DFT results

formula & space group & case & functional & magnetization M [μB per atom] \\
\hline
CdFeC2O6 & R-3 & on the lattice of CaCdC2O6 & PBEsol+U & 0.40 \\
Sr$_7$Ni$_2$MnO$_{12}$ & #5 & - & r²SCAN & 0.23 \\